Simulation summary

T-phase (P42/nmc) ZrO2 (110) film with 6 layers of metal ions and vacuum on both sides, Miller indices referred to a 3.6 × 3.6 × 5.2 Å cell, 2 HF adsorbed per 26 Å² surface cell on each side
functional: PBEsol on r2SCAN+rVV10 geometries
remark: not checked against measurements; sensitive to the arrangement of H
magnitude of the vacuum-level offset between the two faces: 0.00 eV

gas-phase dissociative ionization e⁻ + AlMe(NH2)2 → AlMe(NH2)⁺ + NH2 + 2 e⁻
functional: ωB97M-V//ωB97X-D3(BJ)
remark: not checked against measurements
thermodynamic threshold energy at 0 K: 10.94 eV

N-doped Pca2₁ Hf0.5Zr0.5O2 with N substituting on 9.38% of the anion sublattice and compensating O vacancies on 4.69% of O sites, fully relaxed, single Hf16Zr16O55N6 SQS
functional: DFT (r2SCAN)
remark: not checked against measurements; a more distorted form of the stress-free polar phase is lower
a: 5.230 Å
lattice parameter b: 5.086 Å
c: 5.095 Å

amorphous HfO2 with 6.7 OH per nm², reaction BuSH → SBu* + H* (by S-H scission; BuSH = butanethiol), 1.19 nm² cell, gas at 10 Pa
functional: transition-state theory on rev-vdW-DF2//r2SCAN+rVV10
remark: this method missed its lab check on sticking probabilities; one patch of a glass that a learned potential made; the product can fall back, so it assumes a further step that takes 1 s; the product is barely a minimum; with estimated vibrations
log10 of net reaction events per site per second at 150 °C, disregarding competing reactions: -6.3
log10 of net reaction events per site per second at 250 °C, disregarding competing reactions: -7.8
log10 of net reaction events per site per second at 350 °C, disregarding competing reactions: -8.8
log10 of net reaction events per site per second at 450 °C, disregarding competing reactions: -9.6

bare Ru(0001), reaction Ru(tmm)(CO)3 → Ru(tmm)(CO)3* (between the inhibitors; Ru(tmm)(CO)3 = tricarbonyl(trimethylenemethane)ruthenium) at a full inhibitor layer of trimethylamine (bound by NMe3 → C3H8N* + ½ H2; 3.2 per nm²), less one molecule per cell,, 1.57 nm² cell
functional: optB88-vdW//r2SCAN+rVV10
remark: not checked against measurements; other bonds change too
ΔE, separated reactants → adsorbed products: -2.68 eV

4H-silicon carbide, F_{i} diffusion, path: the lowest for long-range travel within one plane, charge -1
functional: DFT (PBEsol)
remark: not checked against measurements
activation energy for migration: 2.28 eV

IGZO in P2/m, No. 10, Zn vacancy neighboring Sn substituting for In, Ga and Zn ordered in rows, charge 0, spin 1/2, on the In site with 6 O at a mean 2.19 Å, about C1 symmetry, nucleus: In with 6 O at 2.13 to 2.24 Å, 3.3 Å from the atom with the most spin
functional: r2SCAN on HSE06 geometries
remark: this charge is never the stable one
¹¹⁵In nuclear quadrupole coupling constant: 193 MHz
Voronoi atomic spin population ρ: -0.001 electrons

Os2Al3 in I4/mmm, Al vacancy, the 2a Al site
functional: DFT (r2SCAN)
relaxation volume in a 245-site supercell: -3.6 Å^3
distance from the vacancy to the nearest Os atom: 2.65 Å

reaction of HCl with In(OH)F(H2O)–NHIn(OH)2(H2O) (model compound for InN) that cleaves the In–N linkage in aqueous solution, explicit solvation by 3 extra waters, 1 molar etchant in preassociated form, bond from metal to entering group formed first
functional: LC-ωPBE-D3(BJ)/SMD//B3LYP-D4
remark: this method missed its lab check; the change with temperature is unreliable; the metal has fewer neighbors than in many solids, so may react far more easily than its film; the metal may hold too few waters; ωB97M-V's barriers on metals are below measured ones; forms with a further bridge, which can be much lower, were left out
log10 of the pseudo-first-order Eyring rate constant per bond in s⁻¹ at 80 °C and 1 mol/L preassociated etchant: 2.1

gas-phase reaction MoHCp(CO)3 → MoH(CO)3 + Cp
functional: rev-vdW-DF2//PBE0-D3(BJ)
remark: not checked against measurements
enthalpy of reaction at 298 K: 471.1 kJ mol⁻¹

zinc-blende Ge0.5Si0.5 in F-43m, No. 216, Ca substituting for Si
functional: DD-RSH-CAM
nearest-neighbor Ca-Ge distance (charge state +1): 2.74 Å
Ca displacement from the ideal lattice site, charge state +1: 1.20 Å
nearest-neighbor Ca-Ge distance (charge state 0): 2.71 Å
Ca displacement from the ideal lattice site, charge state 0: 1.16 Å
nearest-neighbor Ca-Ge distance (charge state -1): 2.73 Å
Ca displacement from the ideal lattice site, charge state -1: 1.15 Å

loss of one O atom from adsorbed N2O to the Ni(111) surface, leaving N2* and O*
functional: r2SCAN+rVV10//rev-vdW-DF2
remark: not checked against measurements
ΔrE for separately adsorbed species: -2.68 eV

SiMe3(NHSiMe3) adsorbed on α-quartz SiO2(0001) with 9.7 geminal silanols per nm², coverage 0.70 per nm², intact
functional: rev-vdW-DF2//r2SCAN+rVV10
remark: the same calculation in r2SCAN+rVV10 missed its lab check
energy of adsorption, negative when adsorption is favorable: -0.67 eV

(10-10)-oriented AlN whose outermost Al atoms each carry one NH2 and whose outermost N atoms each carry one H, Al atom (in C4H10AlO; bonded to O and C, and to 2 N of the surface) of the adsorbed product of the step N-H* + AlMe2(OiPr) → N-AlMe(OiPr)* + CH4, at a coverage of 1.08/nm²
functional: HSE06 ΔSCF on r2SCAN+rVV10 geometries
remark: its lab check passed, but had no case like this; its calibration, in a metal, may not carry over; the product may have lower forms
BE(Al 2p3/2) relative to E_vac of the surface prior to adsorption (single-line experimental calibration): 77.53 eV

180° domain wall on (010) in polar orthorhombic (Pca21) Hf0.5Zr0.5O2, with the tetragonal pattern kept and the polar layers in register, cations ordered in planes that alternate along c, at +1% biaxial strain across the polar axis
functional: HSE06 on r2SCAN+rVV10 geometries
remark: not checked against measurements
calculated band gap Eg (of a single domain, on the supercell's k-mesh): 5.6 eV
calculated band gap Eg (with the walls, on the supercell's k-mesh): 5.5 eV
ΔE_VBM relative to a single domain: 0.12 eV
conduction band edge relative to a single domain's: 0.02 eV

diamond cubic silicon, H interstitial neighboring a substitutional Sn atom, charge 0, spin 1/2, about C3v symmetry, nucleus: Si with 4 Si at 2.34 to 2.36 Å and 1 H at 2.69 Å, 3.84 Å from the atom with the most spin, mean of 3 alike
functional: PBEsol on HSE06 geometries
remark: this charge is never the stable one; sensitive to the k-mesh
Voronoi atomic spin population ρ: 0.025 electrons

the gas-phase dissociative electron attachment e⁻ + MgCp(SH) → Mg(SH)⁻ + Cp
functional: PBE0-D3(BJ)//ωB97X-D3(BJ)
remark: not checked against measurements
thermodynamic threshold energy at 0 K: 2.09 eV

reaction Cu(P(CH3)3)(acac)* → Cu(acac)* + P(CH3)3* on Al-terminated θ-CuAl2(001), acac: acetylacetonate
functional: harmonic transition-state theory on optB88-vdW//rev-vdW-DF2
remark: the same calculation in rev-vdW-DF2 missed its lab check on barriers; a bond is so stretched that an adsorbate may be little more than its pieces; the barrier may be far too high, as the path may not begin at the reactant's lowest pose
log10 k_fwd (s⁻¹) at 200 °C: 6.2
log10 k_fwd (s⁻¹) at 300 °C: 7.3
log10 k_fwd (s⁻¹) at 400 °C: 8.0

BCl3 adsorbed on bare MgO(100), coverage 0.71 per nm², intact
functional: rev-vdW-DF2//r2SCAN+rVV10
remark: not checked against measurements; a bond of the surface opens
energy of adsorption, negative when adsorption is favorable: -1.98 eV

CH2CCC* → CH2C* + C2* on Co/Si-terminated CoSi(100)
functional: harmonic transition-state theory on r2SCAN+rVV10//rev-vdW-DF2
remark: the same calculation in rev-vdW-DF2 missed its lab check on barriers; the slab's lower magnetic state isn't used
log10 k_fwd (s⁻¹) at 200 °C: 1.1
log10 k_fwd (s⁻¹) at 300 °C: 3.2
log10 k_fwd (s⁻¹) at 400 °C: 4.7
300 °C reverse rate constant per site at unit coverages, log10(k/s⁻¹): 7.7

clean Si(001)-2×1, with one Ga atom just under the site, reaction BH3(g) → BH2* + H* (dissociative adsorption) at the two atoms of one dimer (bare Si and bare Si), 2.36 nm² cell
functional: HSE06-D3(BJ)//r2SCAN+rVV10
remark: not checked against measurements
pre-reaction adsorption energy, negative when bound: -2.16 eV
ΔE_rxn from the separated reactants to the product: -2.05 eV

monoclinic (P21/c) ZrO2 with Sr on 6.25% of the cation sites and Mo on 6.25% of the cation sites, stress-free, one quasi-random Zr28Sr2Mo2O64 cell
functional: DFT (r2SCAN)
remark: not checked against measurements
pseudocubic short-axis length: 5.187 Å
middle pseudocubic lattice parameter: 5.199 Å
length of the longest pseudocubic cell edge: 5.427 Å

m-HfO2 (space group P21/c) with substitutional La at 3.12% and Gd at 3.12% of cation sites plus charge-compensating vacancies at 1.56% of O sites, fully relaxed, single Hf30LaGdO63 SQS
functional: hybrid DFT (HSE06)
remark: not checked against measurements
pseudocubic short-axis length: 5.153 Å
middle pseudocubic lattice parameter: 5.204 Å
length of the longest pseudocubic cell edge: 5.327 Å

bare TiN(100) surface versus an amorphous SiO2 surface with 4.1 OH per nm², initial uptake of (1-ethyl-1,4-cyclohexadiene)(ethylbenzene)ruthenium after the inhibitor acetylacetone (enol) (100 Pa; a full layer wherever it stays), partial pressure of the precursor: 10 Pa
functional: transition-state theory on r2SCAN+rVV10 (no better than guessing on published processes)
remark: this method missed its lab check on sticking probabilities; first steps on ideal surfaces, not a film's selectivity; one patch of a glass that a learned potential made; the limits are for a further step that takes 1 s or no time; the reference surface relaxed to a lower form; the slab has a lower form; this approach missed its lab check on selectivity; uptake on SiO2 is rough; uptake on TiN(100) may be too low
log₁₀ of uptake rate on TiN(100) over SiO2 (lower limit, 150 °C): -59.3
log₁₀ of uptake rate on TiN(100) over SiO2 (lower limit, 250 °C): -48.8
log₁₀ of uptake rate on TiN(100) over SiO2 (lower limit, 350 °C): -41.0
upper limit of log10 of the uptake rate on TiN(100) over that on SiO2 at 150 °C: -55.0
upper limit of log10 of the uptake rate on TiN(100) over that on SiO2 at 250 °C: -41.6
upper limit of log10 of the uptake rate on TiN(100) over that on SiO2 at 350 °C: -33.5

one rhodium atom on free-standing monolayer 1H-MoS2 with one molybdenum vacancy, at the energy maximum along the penetration reaction coordinate
functional: r2SCAN+rVV10
distance from the sheet's mid-plane: 2.06 Å
atoms-in-molecules (AIM) charge on Rh: 0.41 e
Hirshfeld atomic spin moment, Rh: 0.55 μB
total spin moment of the cell: 1 μB
nearest-neighbour Rh–S distance: 2.18 Å
E_def of the sheet: 0.53 eV

the aqueous cleavage of the Si-N bond of SiH(OH)2-NHSiH3 (a cluster model of silicon nitride) by HF with H3O⁺, 3 further explicit waters, etchant at 1 mol/L, its parts already together, associative path
functional: r2SCAN-D4/SMD//B3LYP-D4
remark: this method missed its lab check; the change with temperature is unreliable; ωB97M-V's Si-N barriers are far below those from measured etch rates
log10 of the pseudo-first-order Eyring rate constant per bond in s⁻¹ at 80 °C and 1 mol/L preassociated etchant: 7.3

heavily indium-doped Si3Ge (P-4m2) with 12.5% germanium-site substitution (1.5×10²¹ cm⁻³), atomically ordered alloy, neutral dopants on a regular lattice, r2SCAN cell of the dopant-free crystal, SOC off
functional: DFT (r2SCAN)
remark: not checked against measurements
M_rms·V_cell for dopant scattering of holes (q = 0.81 Å⁻¹, states 0.34 eV from Ev): 140 eV Å³

alpha-Al2O3 in R-3c, Cu on Al's site, neutral, 2 unpaired electrons, 1e20 defects/cm³, 300 K, relaxation-time approximation
functional: HSE06 (partly with r2SCAN force constants) + T-matrix and Boltzmann transport
remark: the same calculation in r2SCAN missed its lab check; leaves out scattering by the defect's spin or reorientation
vibrational frequency below which modes carry 50% of the phonon heat flux: 4.5 THz
cutoff phonon mean free path for 50% accumulation of κ_lat: 53 nm

AlTi2N in P63/mmc, No. 194, neutral Al vacancy
functional: DFT (r2SCAN)
remark: not checked against measurements
formation energy with μ_Al = E_bulk(Al): 3.27 eV

GaN(0001) with 3.8 × 10¹⁴ HF/cm² adsorbed on an initial termination of 75% Ga–OH and 25% Ga–H2O, reaction HF(g) → HF(surface, split or whole), A = 1.05 nm² per surface cell
functional: HSE06//r2SCAN+rVV10
remark: not checked against measurements; a rebuilt layer, which a real surface needn't reach; the polar slab has an unscreened field; the starting surface has a lower form
average reaction energy from zero to this coverage: -0.90 eV
average reaction energy from 1.9 per nm² to this coverage: -0.78 eV

gas-phase reaction GeHMe3 → GeHMe2 + Me
functional: PBE0-D3(BJ)
Ge-L bond length in the reactant (L = leaving ligand, bound through C): 1.950 Å
total Mayer-Wiberg bond order to the leaving ligand: 0.93
relaxed force constant of the bond that breaks: 259 N/m
QTAIM charge of the leaving ligand in the reactant: -0.39 e
De to unrelaxed fragments: 376 kJ mol⁻¹

bare W(110) following fluorine adsorption, 1.2 × 10¹⁴ cm⁻² F added, A = 0.85 nm² per surface cell
functional: rev-vdW-DF2//r2SCAN+rVV10
remark: r2SCAN+rVV10 missed its lab check on level shifts
φ: 5.07 eV
shift in work function (ΔΦ) caused by the surface modification: 0.07 eV